First-principles data

PBEsol + spin-orbit coupling predicts that Ti3Ir2Ga3 in #189 has an unscreened plasma frequency of 2.1 eV, a r.m.s. band velocity at the Fermi level of 0.29 ×10⁶ m/s, a logarithmic moment ωln of the Eliashberg function of 18 meV, a ħω̄_2 of 21 meV, a λ⟨ω²⟩ of 140 meV² and a phonon energy at which the cumulative electron-phonon coupling λ(ω) reaches half its total of 18 meV.

DFT-r2SCAN gives Ca3Ir4Ge4 in I-43m an unscreened plasma frequency of 2.1 eV, a r.m.s. band velocity at the Fermi level of 0.21 ×10⁶ m/s, a logarithmic moment ωln of the Eliashberg function of 13 meV, a ħω̄_2 of 17 meV, a λ⟨ω²⟩ of 230 meV² and a phonon energy at which the cumulative electron-phonon coupling λ(ω) reaches half its total of 15 meV.

PBEsol + spin-orbit coupling predicts that Th3P4-type La3Te4 has an unscreened plasma frequency of 2.1 eV, a r.m.s. band velocity at the Fermi level of 0.23 ×10⁶ m/s, a Fermi-level density of states g(EF) summed over spin of 0.95 per eV per atom, an Eliashberg coupling constant λ of 0.65, an electron-phonon coupling parameter for transport of 0.65 and a phonon energy ħω where cumulative λtr(ω) reaches λtr/2 of 10 meV.

DFT-r2SCAN predicts that Sc2MgRh4Ga in P4/mmm has an unscreened plasma frequency of 4.4 eV, a r.m.s. band velocity at the Fermi level of 0.61 ×10⁶ m/s, a Fermi-level density of states g(EF) summed over spin of 0.31 per eV per atom, an Eliashberg coupling constant λ of 0.13, an electron-phonon coupling parameter for transport of 0.14 and a phonon energy ħω where cumulative λtr(ω) reaches λtr/2 of 18 meV.

DFT-r2SCAN predicts that AlB2-type yttrium diboride in #191 has an unscreened plasma frequency of 5.2 eV, a r.m.s. band velocity at the Fermi level of 0.67 ×10⁶ m/s, a logarithmic moment ωln of the Eliashberg function of 39 meV, a ħω̄_2 of 49 meV, a λ⟨ω²⟩ of 1000 meV² and a phonon energy at which the cumulative electron-phonon coupling λ(ω) reaches half its total of 51 meV.

DFT-r2SCAN predicts that PtAuAl4 in #123 has an a-axis plasma energy of 7.8 eV and a ħω_p,c of 7.6 eV.

PBEsol + spin-orbit coupling gives BaIr2In9 in P6/mmm an a-axis plasma energy of 2.3 eV and a ħω_p,c of 3.0 eV.

DFT-r2SCAN gives Co3Al9Si in #194 an a-axis plasma energy of 3.7 eV and a ħω_p,c of 3.2 eV.

DFT-r2SCAN gives SrPtSi in P213 an unscreened plasma frequency of 2.7 eV, a r.m.s. band velocity at the Fermi level of 0.62 ×10⁶ m/s, a Fermi-level density of states g(EF) summed over spin of 0.17 per eV per atom, an Eliashberg coupling constant λ of 0.16, an electron-phonon coupling parameter for transport of 0.16 and a phonon energy ħω where cumulative λtr(ω) reaches λtr/2 of 14 meV.

DFT-r2SCAN gives Ni2Ga2Al in P-3m1 an a-axis plasma energy of 5.8 eV and a ħω_p,c of 5.1 eV.

DFT-r2SCAN predicts that Y2MgCu2 in #127 has an unscreened plasma frequency of 4.1 eV, a r.m.s. band velocity at the Fermi level of 0.35 ×10⁶ m/s, a logarithmic moment ωln of the Eliashberg function of 10 meV, a ħω̄_2 of 13 meV, a λ⟨ω²⟩ of 130 meV² and a phonon energy at which the cumulative electron-phonon coupling λ(ω) reaches half its total of 11 meV.

PBEsol + spin-orbit coupling gives ThNiIn in P-62m an unscreened plasma frequency of 2.7 eV, a r.m.s. band velocity at the Fermi level of 0.32 ×10⁶ m/s, a Fermi-level density of states g(EF) summed over spin of 0.58 per eV per atom, an Eliashberg coupling constant λ of 0.41, an electron-phonon coupling parameter for transport of 0.40 and a phonon energy ħω where cumulative λtr(ω) reaches λtr/2 of 10 meV.

DFT-r2SCAN predicts that hafnium (Hf) in #194 has an unscreened plasma frequency of 4.4 eV, a r.m.s. band velocity at the Fermi level of 0.41 ×10⁶ m/s, a Fermi-level density of states g(EF) summed over spin of 1.01 per eV per atom, an Eliashberg coupling constant λ of 0.79, an electron-phonon coupling parameter for transport of 0.86 and a phonon energy ħω where cumulative λtr(ω) reaches λtr/2 of 12 meV. In experiments on Hf (hcp, P63/mmc), the electron–phonon coupling constant is 0.41 (by McMillan's formula, from Tc and Debye temperature with mu* = 0.17).

DFT-r2SCAN gives Ir5Sn7 in #107 an a-axis plasma energy of 2.9 eV and a ħω_p,c of 2.1 eV.

DFT-r2SCAN predicts that Dy3SnC in Pm-3m has an unscreened plasma frequency of 3.3 eV, a r.m.s. band velocity at the Fermi level of 0.49 ×10⁶ m/s, a Fermi-level density of states g(EF) summed over spin of 0.40 per eV per atom, an Eliashberg coupling constant λ of 0.29, an electron-phonon coupling parameter for transport of 0.33 and a phonon energy ħω where cumulative λtr(ω) reaches λtr/2 of 12 meV.

DFT-r2SCAN gives CaPd2As2 in #139 an a-axis plasma energy of 4.4 eV and a ħω_p,c of 5.9 eV.

DFT-r2SCAN gives SmPtAs in P63/mmc an unscreened plasma frequency of 2.6 eV, a r.m.s. band velocity at the Fermi level of 0.45 ×10⁶ m/s, a Fermi-level density of states g(EF) summed over spin of 0.27 per eV per atom, an Eliashberg coupling constant λ of 0.28, an electron-phonon coupling parameter for transport of 0.32 and a phonon energy ħω where cumulative λtr(ω) reaches λtr/2 of 11 meV.

DFT-r2SCAN predicts that NiCu3 in #65 has an a-axis plasma energy of 5.9 eV, a plasma frequency along the b axis of 6.2 eV and a ħω_p,c of 6.0 eV.

DFT-r2SCAN gives Cu3Ag in #123 an unscreened plasma frequency of 8.7 eV, a r.m.s. band velocity at the Fermi level of 1.16 ×10⁶ m/s, a logarithmic moment ωln of the Eliashberg function of 14 meV, a ħω̄_2 of 17 meV, a λ⟨ω²⟩ of 47 meV² and a phonon energy at which the cumulative electron-phonon coupling λ(ω) reaches half its total of 15 meV.

DFT-r2SCAN gives ZrPd2Pt5 in I4/mmm an a-axis plasma energy of 4.4 eV and a ħω_p,c of 3.0 eV.

PBEsol + spin-orbit coupling gives HfMoAs in #189 an a-axis plasma energy of 1.6 eV and a ħω_p,c of 3.1 eV.

PBEsol + spin-orbit coupling predicts that Hf2Nb2Zn in #139 has an a-axis plasma energy of 5.8 eV and a ħω_p,c of 3.2 eV.

PBEsol + spin-orbit coupling gives HfCu2P2 in #164 an unscreened plasma frequency of 2.9 eV, a r.m.s. band velocity at the Fermi level of 0.63 ×10⁶ m/s, a logarithmic moment ωln of the Eliashberg function of 19 meV, a ħω̄_2 of 26 meV, a λ⟨ω²⟩ of 90 meV² and a phonon energy at which the cumulative electron-phonon coupling λ(ω) reaches half its total of 16 meV.

DFT-r2SCAN predicts that MoIr3 in P63/mmc has an a-axis plasma energy of 5.5 eV and a ħω_p,c of 5.7 eV.

DFT-r2SCAN predicts that Ba3Mg3In8 in Immm has an a-axis plasma energy of 3.1 eV, a plasma frequency along the b axis of 2.5 eV and a ħω_p,c of 3.6 eV.

DFT-r2SCAN gives Y2NiIn8 in #123 an unscreened plasma frequency of 4.9 eV, a r.m.s. band velocity at the Fermi level of 0.73 ×10⁶ m/s, a Fermi-level density of states g(EF) summed over spin of 0.40 per eV per atom, an Eliashberg coupling constant λ of 0.37, an electron-phonon coupling parameter for transport of 0.38 and a phonon energy ħω where cumulative λtr(ω) reaches λtr/2 of 12 meV.

DFT-r2SCAN gives Y6Mg23Ga in #225 an unscreened plasma frequency of 2.5 eV, a r.m.s. band velocity at the Fermi level of 0.36 ×10⁶ m/s, a logarithmic moment ωln of the Eliashberg function of 14 meV, a ħω̄_2 of 19 meV, a λ⟨ω²⟩ of 90 meV² and a phonon energy at which the cumulative electron-phonon coupling λ(ω) reaches half its total of 16 meV.

DFT-PBEsol predicts that Fe2IrGa in #216 has a Drude plasma energy ħω_p in the majority-spin channel of 3.7 eV, a density of states at the Fermi energy in the majority spin channel of 0.15 per eV per atom, an EPC constant λ (majority spin) of 0.13, a spin-resolved λtr for the majority channel of 0.13, a spin-resolved plasma frequency (minority channel) of 2.5 eV and a minority-spin electronic density of states N_↓(EF) of 0.41 per eV per atom.

PBEsol + spin-orbit coupling gives SrLaPt2As2 in #164 an unscreened plasma frequency of 3.5 eV, a r.m.s. band velocity at the Fermi level of 0.60 ×10⁶ m/s, a Fermi-level density of states g(EF) summed over spin of 0.28 per eV per atom, an Eliashberg coupling constant λ of 0.33, an electron-phonon coupling parameter for transport of 0.33 and a phonon energy ħω where cumulative λtr(ω) reaches λtr/2 of 9.4 meV.

DFT-r2SCAN predicts that LaRhGe3 in #107 has an a-axis plasma energy of 4.0 eV and a ħω_p,c of 4.2 eV.

PBEsol + spin-orbit coupling predicts that Ti2Ir3In2 in #166 has an a-axis plasma energy of 3.1 eV and a ħω_p,c of 3.5 eV.

DFT-r2SCAN gives Pd3Ga7 in Im-3m an unscreened plasma frequency of 5.2 eV, a r.m.s. band velocity at the Fermi level of 0.94 ×10⁶ m/s, a Fermi-level density of states g(EF) summed over spin of 0.20 per eV per atom, an Eliashberg coupling constant λ of 0.39, an electron-phonon coupling parameter for transport of 0.39 and a phonon energy ħω where cumulative λtr(ω) reaches λtr/2 of 10 meV.